Computed values

The (100) surface of AuAl in Pnma (9.3 Å film) was studied in PBEsol (remark: doubtful), where its density of states within about 0.2 eV of the Fermi energy equals 0.443 states/eV per atom.